* Hf2PtSe3Te3 (Cm), sheet, 1 layer: rVV10 cleavage energy 0.41 J m-2
* Bi2MgF12 (P-1, #2), freestanding sheet, thickness 1 layer: LDA CBM depth below vacuum 7.72 eV
* AlCuNiNb(110) (F-43m, #216), slab thickness = 8.5 Å: SevenNet-0 (machine-learned potential) surface energy per unit area 1.32 J m-2
* Ga2Zr2Hf (P4/mbm, #127): r2SCAN+SOC N(E) within ~0.2 eV of EF 1.078 states/eV per atom
* Ca8PN4 (F-43m), (001) surface, 15.7 Å film: HSE06 calculated E_gap 0.00 eV
* Zr2HfN3 (P21/m, #11): rMS-RPBEl volume 11.9 Å³/atom
* Rb2TeO2F4(110) (C2/m, #12), slab thickness = 15.6 Å: PBEsol CBM depth below vacuum 2.71 eV
* Mo8Ti(010) (C2/m, #12), slab thickness = 8.8 Å: N12 (remark: doubtful: it includes the strain energy of another functional's geometry) surface energy per unit area 3.03 J m-2
* Rh, neutral interstitial nitrogen, 27-site supercell: PBEsol (remark: doubtful: the average over energy may be far from the value at the Fermi level itself, and can even change the other way) N(E) within ~0.4 eV of EF 1.366 states/eV per atom
* Sc2In3Ga3N8 (P3m1), Si substituting for Ga (site 1 of 3), 1 in 12: HSE06 (remark: doubtful: the k-mesh, or the interpolation on it, may be too coarse) calculated largest Eg near the Fermi energy 1.520 eV
* Pd4TaMg3(110) (P4/mmm, #123), slab thickness = 8.3 Å: HSE12s work function 4.03 eV
* Pb2SrTe3 (Immm, #71): mTASK (remark: doubtful) me* 0.17 mₑ
* MnMg2O3 (C2/m, #12), calcium at the magnesium position, 1/8 substitution: GAM total spin magnetic moment of the cell 0.000 μ_B, largest single-site spin moment (m_max) 4.511 μ_B
* Al5In3N8 (Cm, #8), neutral nitrogen monovacancy (site 5 of 8), 48-site supercell: r2SCAN maximum displacement of a host atom from its unrelaxed position 0.194 Å
* Sn3Rh5 (Cmmm, #65), gallium at the tin position (8-fold site), 1/12 substitution: HSE06 ΔE_sub -0.32 eV
* Al3Cu2NiZr3 (P-62m, #189): SevenNet-l3i5 (machine-learned potential) E_f -0.52 eV atom⁻¹
* Pd3Nb (P63/mmc, #194): PBEsol N(E) within ~0.4 eV of EF 0.555 states/eV per atom, G_Hill 93.10 GPa, VRH Young's modulus 245.5 GPa, elastic stiffness coefficient c11 387.4 GPa, elastic stiffness coefficient c12 159.6 GPa, elastic stiffness coefficient c13 139.5 GPa
* Rb2CuAuCl2Br4 (I4/mmm): r2SCAN+SOC me* 0.26 mₑ
* Pd3S8 (R-3, #148), selenium at the sulfur position (4-fold site), 1/24 substitution: SevenNet-l3i5 (machine-learned potential) ΔE_sub 0.01 eV
* NbTi2B4 (Immm, #71): SCAN N(E) within ~0.4 eV of EF 0.294 states/eV per atom
* TlHgKTe(110) (F-43m, #216), slab thickness = 8.5 Å: HSE06 (remark: doubtful: the cells may differ in a second way, such as a distortion that only some of them made, so their differences needn't come from the stated change) calculated E_gap 1.35 eV
* VRb2Se5(001) (C2, #5), slab thickness = 4.9 Å: HISS (remark: not the ground state) calculated E_gap 2.65 eV
* Ni2UP2 (I4/mmm, #139): optPBE-vdW N(E) within ~0.4 eV of EF 1.270 states/eV per atom, spin polarization near EF 41.69 %, largest single-site spin moment (m_max) 1.553 μ_B
* Ag4Zr, (001) surface slab, film thickness ~14 Å, {110}-oriented with respect to the parent cubic axes, Au in place of the outermost Ag: MS0 work function 4.00 eV
* Ge13Si3 (Cm, #8), manganese at the silicon position (site 2 of 3), 1/12 substitution: PBEsol (remark: doubtful) ΔE_sub 1.77 eV
* Ba2AuP (R-3m): mBEEF me* 0.39 mₑ
* ZnCd6S4Se3 (R3m, #160): AM05 calculated largest Eg near the Fermi energy 0.790 eV, calculated energy gap between occupied and unoccupied states 0.790 eV
* Si4CGe3 (P-4m2, #115), neutral germanium monovacancy (site 1 of 2), 64-site supercell: HSE06 N(E) within ~0.4 eV of EF 0.032 states/eV per atom
* Nb5S4(101) (I4/m, #87), slab thickness = 9.3 Å: HSE06 work function 3.65 eV
* Hf4Zr2CO2 (C2/m): HSE06 calculated E_gap 0.00 eV
* InSrBa(110) (F-43m, #216), slab thickness = 8.6 Å: r2SCAN+SOC N(E) within ~0.2 eV of EF 1.525 states/eV per atom
* Sn2CaTe3(11-20) (P-3m1, #164), slab thickness = 11.1 Å: r2SCAN+SOC (remark: doubtful: it includes the strain energy of another functional's geometry) surface energy per unit area 0.44 J m-2